First-principles data

InAsTe3 [P21/m] by r2SCAN+rVV10 → frequency-pressure slope of the highest phonon mode 1.9 cm-1/GPa, mode Grüneisen parameter of the highest-frequency phonon 0.28, min. Grüneisen γ (modes ≥ 50 cm-1) 0.13, bulk modulus 29 GPa
SrRhRuO6 [P312] by PBEsol+U → largest ωLO among the polar modes 627 1/cm
Li2RhIn [F-43m] by r²SCAN → average phonon frequency of the Li atoms 329 1/cm, average phonon frequency of the Rh atoms 122 1/cm, average phonon frequency of the In atoms 118 1/cm
AgInGeTe4 [I-4], at 300 K by r2SCAN+rVV10 → median heat-carrier MFP 52 nm, median group velocity of heat-carrying phonons 1.5 km/s, median phonon lifetime (heat-carrying modes) 32 ps
MoPt [Pmma], at 300 K by r²SCAN → median vg (heat carriers, highest-κ direction) 1.8 km/s, median lifetime of heat-carrying phonons along the direction of highest thermal conductivity 13 ps
SrIr2Ge2 [I4/mmm], n-type carriers by r2SCAN+SOC (remark: The undoped crystal's own electrons and holes change the coefficient by 10 μV/K or more up to 10²¹ per cm³ at 300 K, up to 10²¹ at 600 K and up to 10²¹ at 900 K, and the second set's often at heavier doping and lower temperature too. Those values hang on the overlap, and on giving electrons and holes the same relaxation time. HSE06 gives these bands no gap) → Seebeck coefficient at 900 K and a carrier concentration of 1e+18 cm⁻³ -2 μV/K, Seebeck coefficient at 900 K and a carrier concentration of 1e+19 cm⁻³ -2 μV/K, Seebeck coefficient at 900 K and a carrier concentration of 1e+20 cm⁻³ -2 μV/K, Seebeck coefficient at 900 K and a carrier concentration of 1e+21 cm⁻³ -2 μV/K
SnV3O9 [Cc] by r2SCAN+U and HSE06 → stiffness matrix element C44 15.8 GPa, stiffness matrix element C55 36.6 GPa, stiffness matrix element C66 35.4 GPa, stiffness matrix element C15 -8.0 GPa, stiffness matrix element C25 5.7 GPa, stiffness matrix element C35 9.5 GPa
Mg4MnTe4Se [I-4] by r2SCAN+rVV10 and HSE06 (remark: signs depend on the cell's orientation) → d14 coefficient 6.0 pC/N, d15 coefficient 4.6 pC/N, d31 coefficient 2.5 pC/N, d36 coefficient 5.8 pC/N